Computed values

According to rev-vdW-DF2, AsBN2 (space group R3m) (remark: doubtful: the cell is unstable against strain in DFT) has a stiffness matrix element C11 of 472.6 GPa, a stiffness matrix element C12 of 106.5 GPa, a stiffness matrix element C13 of 1.99 GPa, a stiffness matrix element C33 of 33.32 GPa and a stiffness matrix element C44 of -92.89 GPa.